Computed values

1. Rh2PtCu in I-4m2: DFT (r2SCAN) imaginary part of the dielectric constant due to interband transitions at 3 eV 14, imaginary part of the dielectric constant due to interband transitions at 5 eV 5.1
2. MoSi2-type Ti2Pd in I4/mmm: DFT (r2SCAN) real dielectric function ε1(633 nm) -5.5, imaginary permittivity ε″ at 633 nm 27
3. Ca(SH)Br in P63mc: r²SCAN+rVV10 calculated Eg^dir 4.67 eV
4. Na2ThNpN4 in P2/m: DFT (r2SCAN) average Bader charge of Na 0.84 e, average Bader charge of Th 2.36 e, average Bader charge of Np 2.29 e, average Bader charge of N -1.58 e
5. YSc2HfN4 in P2/m: DFT (r2SCAN) N 2p orbital occupancy per atom 4.2, centre of gravity of the occupied N 2p states with respect to the Fermi energy -4.20 eV
6. eriochalcite (CuCl2·2H2O): r²SCAN+rVV10 electron effective mass along the c axis 22 m_0, electron effective mass along the a axis 32 m_0
7. CoGeTe3 in R-3: r²SCAN+rVV10 elastic constant C15 -4.0 GPa
8. SrMg30MnO32 in P4/mmm: r²SCAN+U average Bader charge of Sr 1.46 e, average Bader charge of Mg 1.74 e, average Bader charge of Mn 1.46 e, average Bader charge of O -1.73 e
9. MgNiRh2B in P4/mmm: DFT (r2SCAN) lightness (L*) 82, a* value -1, color parameter b* -1, CIELAB chroma C* 1
10. Bi6SiTe10 in R-3m: r²SCAN+rVV10 electron effective mass in the ab plane 0.30 m_0, electron effective mass along the c axis 3.4 m_0
11. CaHgAl2Br8 in R-3: r²SCAN+rVV10 shifted to the HSE06 gap refractive index perpendicular to the c axis at 589 nm 1.90, refractive index nc at 589 nm 1.92
12. AcAgCr2O8 in P-3m1: r²SCAN + spin-orbit coupling r2SCAN Eg w/ SOC 1.86 eV
13. SrFeOsO6 in P312: r²SCAN+U real dielectric function ε1(633 nm) 6.2, imaginary permittivity ε″ at 633 nm 1.8
14. Al3Si in Pm-3m: DFT (r2SCAN) imaginary part of the dielectric constant due to interband transitions at 0.5 eV 99, imaginary part of the dielectric constant due to interband transitions at 0.75 eV 105, imaginary part of the dielectric constant due to interband transitions at 1 eV 48, imaginary part of the dielectric constant due to interband transitions at 1.25 eV 34, imaginary part of the dielectric constant due to interband transitions at 1.5 eV 34, imaginary part of the dielectric constant due to interband transitions at 2 eV 35
15. U2CoC2H in Immm: DFT (r2SCAN) absorptive part ε2 of the interband dielectric function averaged from 800 to 2500 nm 27
16. BiSeAt in P3m1: r²SCAN+rVV10 distance between the nearest bismuth and selenium atoms 2.87 Å, distance between the nearest bismuth and astatine atoms 3.31 Å
17. Rb3Bi2SbTe6 in C2/m: r²SCAN+rVV10 distance between the nearest antimony and tellurium atoms 3.10 Å, distance between the nearest bismuth and tellurium atoms 3.16 Å, distance between the nearest rubidium and tellurium atoms 3.62 Å
18. LiFe4(PO4)4 in C2: r²SCAN+U net spin moment 0.0 μ_B/atom
19. Ca3Au4In in R-3m: DFT (r2SCAN) unscreened Drude plasma frequency ħω_p 4.59 eV, smallest principal Drude plasma energy ħω_p 4.35 eV, lowest-energy plasmon 11.28 eV, quasi-static Q_LSPR (−ε1/ε2) at 633 nm 0.96, total solar absorptance of an opaque surface 30 %, visible light transmittance of a 10 nm film 32 %
20. CaLaPtAu in Amm2: DFT (r2SCAN) elastic constant C44 20.5 GPa, elastic constant C55 30.1 GPa, elastic constant C66 29.2 GPa
21. Y3Ru2 in P63/m: DFT (r2SCAN) unscreened plasma frequency 2.46 eV, root mean square (RMS) electron velocity on the Fermi surface 2.98 ×10⁵ m/s, ρλ 29.3 ×10⁻¹⁶ Ω m², minimum plasma frequency 1.38 eV, largest intraband plasma frequency 3.78 eV, product of bulk resistivity and mean free path (ρ0λ) along the optimal axis 14.8 ×10⁻¹⁶ Ω m²
22. Ag2PbRuCl8 in P-1: r²SCAN+rVV10 effective electron mass at 2° to the c direction 2.1 m_0, electron effective mass along an axis tilted 15 degrees from [1−10] 4.9 m_0, electron effective mass along an axis tilted 15 degrees from [110] 17 m_0
23. Ca4Pt2Ag in R-3m: DFT (r2SCAN) E_form -0.7 eV per atom
24. TlMn2Br6 in P-31m: r²SCAN+U+rVV10 distance between the nearest manganese and bromine atoms 2.60 Å, distance between the nearest thallium and bromine atoms 2.84 Å